Calculated properties

vdW-DF3-opt2 gives the (001) Mg3WN3 surface [Cmcm, No. 63] (11.1 Å slab) an average DOS within approximately ±0.2 eV of the Fermi level of 0.196 states/eV per atom. LDA gives Y2PTe [R-3m] an average DOS within approximately ±0.2 eV of the Fermi level of 0.381 states/eV per atom and an average vF of 5.814 10⁵ m/s. PBEsol predicts that a (001) film of MoIr2 (about 11 Å thick ({0001} on the underlying hexagonal axes), with Rh for the outermost Ir) has an average DOS within approximately ±0.2 eV of the Fermi level of 0.983 states/eV per atom. LDA gives the (100) AgCuAl surface [I4mm, No. 107] (4.7 Å slab) an average DOS within approximately ±0.2 eV of the Fermi level of 0.314 states/eV per atom. PBEsol predicts that the (10-10) Y2Ni3Cu surface [P6_3/mmc, No. 194] (4.4 Å slab) has an average DOS within approximately ±0.2 eV of the Fermi level of 0.946 states/eV per atom. HSEsol+SOC predicts that LaAg2Zn [R-3m, No. 166] has an average DOS within approximately ±0.2 eV of the Fermi level of 0.611 states/eV per atom and an average vF of 5.592 10⁵ m/s. optB88-vdW predicts that Ti2NbAl3 [P-3m1, No. 164] has an average DOS within approximately ±0.2 eV of the Fermi level of 0.645 states/eV per atom. r²SCAN gives the (100) Mn2GaGe surface [I4mm, No. 107] (4.1 Å slab) an average DOS within approximately ±0.2 eV of the Fermi level of 0.686 states/eV per atom, a near-EF spin polarization of -28.12 % and a maximum spin magnetic moment on a single atom of 3.718 μ_B. PBEsol predicts that the (001) surface of Ta5Mo2 [C2/m] (14.3 Å film) has an average DOS within approximately ±0.2 eV of the Fermi level of 0.853 states/eV per atom. r²SCAN gives the (110) surface of TiAu3Zn2 [P4/mmm] (6.5 Å film) an average DOS within approximately ±0.2 eV of the Fermi level of 0.505 states/eV per atom, a near-EF spin polarization of 26.52 % and a maximum spin magnetic moment on a single atom of 1.192 μ_B. HSE06 predicts that the (101) surface of Mg5Y [P4/mmm] (13.3 Å film) has an average DOS within approximately ±0.2 eV of the Fermi level of 0.575 states/eV per atom. HSE06 predicts that CaNbRh2 [P4/mmm] has an average DOS within approximately ±0.2 eV of the Fermi level of 0.534 states/eV per atom and an average vF of 4.579 10⁵ m/s. r²SCAN gives the (10-10) NiAs-type nickel polonide surface (10.8 Å slab) an average DOS within approximately ±0.2 eV of the Fermi level of 0.575 states/eV per atom. PBEsol gives the (100) surface of TiNi4Cu3 [I4/mmm] (9.1 Å film) an average DOS within approximately ±0.2 eV of the Fermi level of 0.653 states/eV per atom. PBEsol predicts that the (111) MoZn3 surface [Pm-3m, No. 221] (11.0 Å slab) has an average DOS within approximately ±0.2 eV of the Fermi level of 0.551 states/eV per atom. LDA (VWN) gives a 2D sheet of nickel diselenide (NiSe2) [P-3m1, No. 164] (3-layer slab) an average DOS within approximately ±0.2 eV of the Fermi level of 0.521 states/eV per atom.